compound  symmetry  system  method  remark  result
Ge2ZrTiO8  P2  -0.75% equibiaxial strain in (001)  DFT-PBE  doubtful  directional harmonic mean hole mass ⟨1/mh*⟩⁻¹ 3.583 m_e
Pb2TiSnO6  P4/mmm  -  DFT-r2SCAN  -  directional harmonic mean hole mass ⟨1/mh*⟩⁻¹ 0.504 m_e
Li2AgAl3O6  C2/m  -  DFT-PBE  doubtful  directional harmonic mean hole mass ⟨1/mh*⟩⁻¹ 3.797 m_e
Sr2PbTiO6  P4mm  -  DFT-PBE  -  directional harmonic mean hole mass ⟨1/mh*⟩⁻¹ 1.550 m_e
Ba2SrTi3O9  Cmmm  -3% equibiaxial strain in (001)  DFT-PBEsol  doubtful  directional harmonic mean hole mass ⟨1/mh*⟩⁻¹ 1.128 m_e
Zn2HfGeO6  R3  -  DFT-PBE  -  directional harmonic mean hole mass ⟨1/mh*⟩⁻¹ 3.485 m_e
In6P5As  C222  -2.4% equibiaxial strain in (001)  DFT-r2SCAN  -  directional harmonic mean hole mass ⟨1/mh*⟩⁻¹ 0.150 m_e; strain energy per atom 9.112 meV/atom; average of the two in-plane principal stresses (tension taken as positive) -2.364 GPa
NaLiAs2F12  R-3m  -  DFT-PBE  doubtful  directional harmonic mean hole mass ⟨1/mh*⟩⁻¹ 4.899 m_e
corundum-type Ga2O3  -  -  vdW-DF-cx  -  directional harmonic mean hole mass ⟨1/mh*⟩⁻¹ 1.374 m_e
alpha-Bi2SeO5  -  -4.5% equibiaxial strain in (100)  rev-vdW-DF2  -  directional harmonic mean hole mass ⟨1/mh*⟩⁻¹ 1.659 m_e; strain energy per atom 24.80 meV/atom; average of the two in-plane principal stresses (tension taken as positive) -5.335 GPa
CsRbCl2  P4/mmm  +2% (001) biaxial strain, out-of-plane dimension fixed  DFT-PBE  doubtful  directional harmonic mean hole mass ⟨1/mh*⟩⁻¹ 1.753 m_e
Ba2Bi2O2Se3  C2/m  +1.5% uniaxial strain along [010]  DFT-PBEsol  -  directional harmonic mean hole mass ⟨1/mh*⟩⁻¹ 0.448 m_e; strain energy per atom 1.196 meV/atom; uniaxial stress (tension positive) 1.029 GPa
wurtzite BeO  P63mc  -  DFT-PBE  -  directional harmonic mean hole mass ⟨1/mh*⟩⁻¹ 1.043 m_e
GaAl2PAs2  I-4m2  at 2 GPa  TPSS  -  directional harmonic mean hole mass ⟨1/mh*⟩⁻¹ 0.244 m_e
BaSrTi2O6  Fm-3m  -1% uniaxial strain parallel to [110]  DFT-PBE  doubtful  directional harmonic mean hole mass ⟨1/mh*⟩⁻¹ 1.185 m_e
Y3CdAlS7  P63  -0.75% biaxial strain in the (0001) plane  DFT-PBEsol  doubtful  directional harmonic mean hole mass ⟨1/mh*⟩⁻¹ 0.833 m_e